Simulation summary

At the r2SCAN with HSE06 band edges level, Hf_Ga in ZB gallium(III) arsenide (in the growth environment that most promotes this defect) shows a ΔEf(q = +1) with the Fermi energy at the VBM of 1.32 eV, a ΔEf(q = 0) with the Fermi energy at the VBM of 2.57 eV and a ΔEf(q = -1) with the Fermi energy at the VBM of 4.42 eV.